crystal  space group  case  theory  remark  result
GeSb2Te4  -  sheet, +4% uniaxial strain along a shortest lattice vector  HSE06 hybrid DFT  doubtful: the step to a band edge, which was taken from another method's bands, may not hold here  ionization energy 4.84 eV
Ag3Zn3Pb2  Pmm2, No. 25  -  DFT (PBEsol)  -  density of states within about 0.2 eV of the Fermi level 0.329 states/eV per atom
BST50  P4/mmm, No. 123  -1.5% biaxial strain in the (001) plane  r2SCAN meta-GGA  -  electron effective mass 0.59 electron masses
CaZrPd4P4  C2/m, No. 12  -1% biaxial strain in the (100) plane  r2SCAN meta-GGA  -  lattice constant a 10.82 Å; lattice constant b 3.967 Å; lattice constant c 8.006 Å; density 7.077 g/cm³; mean distance to the nearest neighbour 2.418 Å; shortest distance from Ca to its first shell of neighbours 3.073 Å
Al3PAs2  Cmc2_1, No. 36  +1.5% uniaxial strain along [010]  rSCAN  -  hole mass (harmonic mean over directions) 0.367 m_e; energy relative to the unstrained cell 1.912 meV/atom; uniaxial stress, positive in tension 1.867 GPa
Cs2SnGeBr3Cl3  Pmmm, No. 47  +3% biaxial strain in the (001) plane  DFT (PBEsol)  doubtful: the gap is so narrow that the bands may be inverted  electron effective mass 0.09 electron masses
Na2Zn  I4/mcm  -  MACE-MPA-0 (machine-learned potential)  doubtful: it relaxed to a cell whose proportions differ from the given one's by over 8%  lowest optical phonon at the zone centre (negative if imaginary) 64.21 cm⁻¹
SrZrO2I2  P4mm  -  DFT (PBE)  -  electron effective mass 0.72 electron masses
HfZrTi2Si8  Amm2, No. 38  -1% biaxial strain in the (001) plane  AM05  -  density of states within about 0.4 eV of the Fermi level 0.265 states/eV per atom
CuScAsCl  R3m  on the lattice of CuAlAsCl  PBE+D3(BJ)  doubtful  mean Fermi velocity 2.893 10⁵ m/s
Pb7SeTe6  C2/m, No. 12  -  DFT (PBEsol)  -  shortest distance from Pb to its first shell of neighbours 3.093 Å; longest distance from Pb to its first shell of neighbours 3.242 Å
In2GaAlSe6  Cm, No. 8  -  MACE-MPA-0 (machine-learned potential)  -  shear modulus (Hill average) 17.17 GPa; Young's modulus (Hill average) 45.80 GPa; Poisson's ratio (Hill average) 0.334; longitudinal speed of sound in a polycrystal 3.627 km/s; transverse speed of sound in a polycrystal 1.813 km/s; elastic Debye temperature 205.9 K